Computed values

dissociation of adsorbed CHC into adsorbed C2 and H on Rh(111); RPBE//rev-vdW-DF2; activation barrier relative to the adsorbed reactant 1.35 eV
SiBrCH3* → CH3* + SiBr* on Si-terminated C54-TiSi2(111); RPBE//rev-vdW-DF2; activation barrier relative to the adsorbed reactant 1.39 eV
elementary step AlBr2Cl* + * → AlBr2* + Cl* on Al3Ti(110) with Al termination; optB88-vdW//rev-vdW-DF2 (remark: the same calculation in rev-vdW-DF2 missed its lab check); activation barrier relative to the adsorbed reactant 0.20 eV; transition-state energy referenced to the vapor-phase reactant -1.94 eV
bond cleavage in MoO(NH3)(OH)* yielding MoO(NH2)(OH)* and H* on the Mo/N-terminated (001) facet of β-phase Mo2N; r2SCAN+rVV10//rev-vdW-DF2 (remark: the same calculation in rev-vdW-DF2 missed its lab check; the barrier may be too low, as DFT didn't follow the whole path); activation barrier relative to the adsorbed reactant 1.16 eV
reaction Ni(iPr-amd)2* → Ni(CH3CH(CH3)NC(CH2)NCH(CH3)CH3)(iPr-amd)* + H* on Ni/Si-terminated NiSi(111) precovered with 2.6 H per nm², 1.54 nm² cell, iPr-amd: N,N'-diisopropylacetamidinate; RPBE//rev-vdW-DF2 (remark: the surface itself rearranges; the layer rearranges into a higher form than its reference, and a lower one may exist; the reactant is unbound in this method, so this means little); activation barrier relative to the adsorbed reactant 1.07 eV
dissociation of adsorbed HF into adsorbed F and H on Mo(110) with 10.7 preadsorbed O atoms per nm², 1.12 nm² cell; r2SCAN+rVV10//rev-vdW-DF2 (remark: the same calculation in rev-vdW-DF2 missed its lab check on clean surfaces' barriers; the layer has a lower arrangement that the search missed); activation barrier relative to the adsorbed reactant 0.74 eV; transition-state energy referenced to the vapor-phase reactant 0.20 eV; transition-state destabilisation relative to the clean surface, both energies referenced to the gas (positive = less stable) 0.49 eV
SiF2N(CH3)2* → SiFN(CH3)2* + F* on the Si-terminated (10-11) surface of hexagonal MoSi2; RPBE//rev-vdW-DF2 (remark: the surface itself rearranges; the barrier may be too low, as DFT didn't follow the whole path); activation barrier relative to the adsorbed reactant 0.87 eV
reaction cyclo[CH(CH(CH3)2)CH2CH2CH(CH3)CH2CH2]* → cyclo[C(CH(CH3)2)CH2CH2CH(CH3)CH2CH2]* + H* on Ru(10-15); r2SCAN+rVV10//rev-vdW-DF2 (remark: the same calculation in rev-vdW-DF2 missed its lab check); activation barrier relative to the adsorbed reactant 0.71 eV; transition-state energy referenced to the vapor-phase reactant -0.99 eV
*SiClF → *SiF + *Cl on t-WSi2(112) (tetragonal phase, Si-terminated); optB88-vdW//rev-vdW-DF2 (remark: the same calculation in rev-vdW-DF2 missed its lab check); activation barrier relative to the adsorbed reactant 0.34 eV
the reaction SiCl2CH3* → SiClCH3* + Cl* on Ir(111); r2SCAN+rVV10//rev-vdW-DF2 (remark: the same calculation in rev-vdW-DF2 missed its lab check); activation barrier relative to the adsorbed reactant 0.25 eV
the reaction CCCCC* → CCC* + C2* on Si-terminated CoSi2(111); r2SCAN+rVV10//rev-vdW-DF2 (remark: the same calculation in rev-vdW-DF2 missed its lab check; the surface itself rearranges); activation barrier relative to the adsorbed reactant 1.64 eV
reaction Co(CH3NC(CH3)NCH2)* → Co* + CH3NC(CH3)NCH2* on Co/Si-terminated CoSi(100) precovered with 6.8 SiCl per nm², 1.17 nm² cell; r2SCAN+rVV10//rev-vdW-DF2 (remark: the same calculation in rev-vdW-DF2 missed its lab check on clean surfaces' barriers; the energy of spin polarization is rev-vdW-DF2's; the layer has a lower arrangement that the search missed; the saddle has no imaginary mode on a rigid slab; the layer rearranges into a lower form than its reference; the slab's lower magnetic state isn't used); activation barrier relative to the adsorbed reactant 0.17 eV
surface step AlH2(N(CH3)2)* → AlH2* + N(CH3)2* on the Al/Sc-terminated Al3Sc(111) surface; RPBE//rev-vdW-DF2; activation barrier relative to the adsorbed reactant 0.84 eV; transition-state energy referenced to the vapor-phase reactant -0.26 eV
reaction Ti(NH3)CpCl3* → Ti(HCl)(NH2)CpCl2* on N/Ti-terminated TiN(100); r2SCAN+rVV10//rev-vdW-DF2 (remark: the same calculation in rev-vdW-DF2 missed its lab check; probably too high; only an estimate, as no saddle converged); activation barrier relative to the adsorbed reactant 3.16 eV
reaction Al(acac)* → Al* + acac* on Al-terminated θ-CuAl2(001) precovered with 10.9 O per nm², 1.46 nm² cell, acac: acetylacetonate; r2SCAN+rVV10//rev-vdW-DF2 (remark: the same calculation in rev-vdW-DF2 missed its lab check on clean surfaces' barriers; the surface itself rearranges; the layer rearranges into a lower form than its reference; the layer has a lower arrangement that the search missed; the saddle has no imaginary mode on a rigid slab; counts from the reactant's rearranged layer; the top may be too high, as its layer is in a higher form than the reactant's; may include a further rebuilding of the surface; the barrier may be too low, as DFT didn't follow the whole path); activation barrier relative to the adsorbed reactant 1.93 eV
CHNH* → CH* + NH* on Al/Co-terminated CoAl(110); RPBE//rev-vdW-DF2; activation barrier relative to the adsorbed reactant 0.97 eV
Al(C2H5)F2(a) → Al(C2H5)F(a) + F(a) on NiAl(110)-Al/Ni; rev-vdW-DF2 (remark: this method missed its lab check; the top lies below the separated reactants or products); activation barrier relative to the adsorbed reactant 0.69 eV; transition-state energy referenced to the vapor-phase reactant -1.13 eV
reaction Zr(N(CH3)2)2* → Zr(CH3NCH2)(N(CH3)2)* + H* on Si-terminated ZrSi2(021) (axes c < a < b); optB88-vdW//rev-vdW-DF2 (remark: the same calculation in rev-vdW-DF2 missed its lab check; the barrier may be too low, as DFT didn't follow the whole path); activation barrier relative to the adsorbed reactant 1.04 eV
surface reaction CH2CH_ads → CH2_ads + CH_ads over W(110); RPBE//rev-vdW-DF2; activation barrier relative to the adsorbed reactant 0.86 eV
reaction iPr-amd* → CH3CH(CH2)NC(CH3)NCH(CH3)CH3* + H* on Co(0001), iPr-amd: N,N'-diisopropylacetamidinate; r2SCAN+rVV10//rev-vdW-DF2 (remark: the same calculation in rev-vdW-DF2 missed its lab check; its magnetic state may differ from rev-vdW-DF2's); activation barrier relative to the adsorbed reactant 0.87 eV
the reaction Ta(NH)Cl5* → TaCl5* + NH* on N-terminated ε-TaN(10-11); rev-vdW-DF2 (remark: this method missed its lab check; further bonds break past the saddle); activation barrier relative to the adsorbed reactant 1.67 eV